We ran SevenNet-l3i5 (machine-learned potential) on ordered Si0.5Ge0.5 (P-6m2, hexagonal) (-2.4% (10-10) biaxial strain) and found that its atomic volume is 21.3 Å³ per atom.